Simulation summary

* InAlBi2 (space group I-42d), Zn substituting for In, 1 in 8: optB88-vdW theoretical HOMO-LUMO gap 0.000 eV